Calculated properties

Within r2SCAN with a full core hole, an O atom (neighbours Zn at 1.88 Å (which has 3 O), Zn at 1.98 Å (4 O), Zn at 2.05 Å (4 O), Zn at 2.12 Å (4 O); 2.34 Å from the defect) at an O vacancy (charge +2; the missing O was bonded to 2 In and 2 Zn; nearest metals Zn at 2.2 Å, In at 2.3 Å, In at 2.4 Å, Zn at 2.5 Å and Zn at 3.4 Å) in amorphous InGaZnO4 (1 eV broadening, energy scale calibrated to ZnO's measured peak) (remark: not checked against measurements; a learned potential made the glass) is found to have a peak cross-section of the O K-edge absorption (1st of 3 peaks) of 1.17 Mb, a peak cross-section of the O K-edge absorption (2nd of 3 peaks) of 0.77 Mb and a peak cross-section of the O K-edge absorption (3rd of 3 peaks) of 0.49 Mb.